rev-vdW-DF2//r²SCAN+rVV10 gives the etch step (*O)SiF3 + HF(g) + H2O(g) → *OH + H2O(g) + SiF4(g) (HF breaking the last Si-O back bond, with H2O as the proton's relay; once the site has reacted with 2 HF) on α-quartz SiO2(10-10) with 7.6 vicinal silanols per nm² (lateral cell size: 1.31 nm²) (remark: r2SCAN+rVV10 missed its lab check on barriers; a higher saddle may lie on the way; a lower path may exist; the saddle covers only a later part of the step; the saddle covers only part of the step) an activation energy of the reverse reaction starting from the adsorbed products of 0.76 eV.
r²SCAN+rVV10 gives a Ge-centred dangling bond with Si₂Ge back-bonds near the SiO2/Si0.5Ge0.5(001) interface with Si0.5Ge0.5 at its own relaxed lattice constant (0.5 Å into the Si0.5Ge0.5 from interface 2, total charge 0, reaction: Ge-H + HCl → Ge-Cl + H2) (remark: one path at one site in one model; not checked against measurements) a backward barrier of 1.11 eV.